Calculations on Sm4N2Se3 [C2/m] with hybrid DFT (HSE06) (remark: 4f levels left out) yield a calculated energy gap of 2.07 eV.